DFT results

PBE0-D3(BJ)/SMD//B3LYP-D4 run on HF₂⁻-induced splitting of AlCl₂(H₂O)-OAl(OH)₂(H₂O) (Al₂O₃ model cluster) at its Al–O bond under aqueous conditions, 3 further explicit waters, etchant at 1 mol/L, a path on which the metal first binds the new group (remark: this method missed its lab check; includes the metal's uptake of water; the metal may hold too few waters; forms with a further bridge, which can be much lower, were left out) finished: Gibbs energy of the product complex relative to the separated reactants (25 °C) = -57.3 kJ/mol
r2SCAN-D4/SMD//B3LYP-D4 run on the aqueous cleavage of the Ge-Ge bond of Ge(OH)F2-GeH3 (a cluster model of germanium) by OH⁻, 3 further explicit waters, etchant at 1 mol/L, associative path (remark: this method missed its lab check) finished: Gibbs energy of the product complex relative to the separated reactants (25 °C) = -62.4 kJ/mol
r2SCAN-D4/SMD//B3LYP-D4 run on the aqueous cleavage of the Si-Ge bond of SiH2(GeH3)-GeH3 (a cluster model of SiGe) by OH⁻, no further explicit waters, etchant at 1 mol/L, associative path (remark: this method missed its lab check; with so few waters the separated reactants lie too high, so the etchant seems too reactive) finished: Gibbs energy of the product complex relative to the separated reactants (25 °C) = -80.3 kJ/mol
PBE0-D3(BJ)/SMD//B3LYP-D4 run on aqueous cleavage of the Si-Si bond of SiH(OSiH3)2-SiH3 (a cluster model of silicon's native oxide) by OH⁻ with N(CH3)4⁺, 3 further explicit waters, etchant at 1 mol/L, its parts already together, associative path (remark: this method missed its lab check) finished: Gibbs energy of the product complex relative to the separated reactants (25 °C) = -113.4 kJ/mol
LC-ωPBE-D3(BJ)/SMD//B3LYP-D4 run on the aqueous cleavage of the Si-N bond of SiF2-NH in the ring SiF2NH(SiH2NH) (a cluster model of silicon nitride) by HF2⁻, 3 further explicit waters, etchant at 1 mol/L, associative path (remark: this method missed its lab check) finished: Gibbs energy of the product complex relative to the separated reactants (25 °C) = -147.9 kJ/mol
ωB97M-V/SMD//B3LYP-D4 run on the aqueous cleavage of the Si-O bond of Si(OH)2F-OH by HF with H3PO4, 3 further explicit waters, etchant at 1 mol/L, its parts already together, associative path (remark: this method missed its lab check) finished: Gibbs energy of the product complex relative to the separated reactants (25 °C) = -1.0 kJ/mol
ωB97M-V/SMD//B3LYP-D4 run on reaction of the F⁻ anion with Ge(OGeH₃)₂(OH)–OGeH₃ (model compound for GeO₂) that cleaves the Ge–O linkage in water, 3 further explicit waters, etchant at 1 mol/L, associative path (remark: this method missed its lab check) finished: Gibbs energy of the product complex relative to the separated reactants (25 °C) = 20.1 kJ/mol
PBE0-D3(BJ)/SMD//B3LYP-D4 run on HF₂⁻-induced splitting of Zr(OH)₃-OZr(OH)₃ (ZrO₂ model cluster) at its Zr–O bond under aqueous conditions, 6 further explicit waters, etchant at 1 mol/L, a path on which the metal first binds the new group (remark: this method missed its lab check; includes the metal's uptake of water; the metal may hold too few waters; forms with a further bridge, which can be much lower, were left out) finished: Gibbs energy of the product complex relative to the separated reactants (25 °C) = -105.3 kJ/mol
ωB97M-V/SMD//B3LYP-D4 run on the aqueous cleavage of the Si-O bond of SiF3-OSiF3 (a cluster model of SiO2) by H3PO4, 3 further explicit waters, etchant at 1 mol/L, associative path (remark: this method missed its lab check) finished: Gibbs energy of the product complex relative to the separated reactants (25 °C) = 18.5 kJ/mol
ωB97M-V/C-PCM//B3LYP-D4 run on aqueous cleavage of the Si-Si bond of SiH(OH)-SiH₂ in the ring SiH(OH)(SiH₂)₅ (a cluster model of amorphous silicon) by HF₂⁻, 3 further explicit waters, etchant at 1 mol/L, associative path (remark: this method missed its lab check) finished: Gibbs energy of the product complex relative to the separated reactants (25 °C) = -96.7 kJ/mol
PBE0-D3(BJ)/SMD//B3LYP-D4 run on the aqueous cleavage of the Ge-Ge bond of Ge(OH)F2-GeH3 (a cluster model of germanium) by F⁻, 3 further explicit waters, etchant at 1 mol/L, associative path (remark: this method missed its lab check) finished: Gibbs energy of the product complex relative to the separated reactants (25 °C) = 7.7 kJ/mol
PBE0-D3(BJ)/SMD//B3LYP-D4 run on aqueous H₂O₂/F⁻ oxidation of the Si-Ge bond in a SiH₂(OH)-GeH₃ cluster representing SiGe, 3 further explicit waters, etchant at 1 mol/L, its parts already together, multistep oxidation (remark: this method missed its lab check) finished: Gibbs energy of the product complex relative to the separated reactants (25 °C) = -428.6 kJ/mol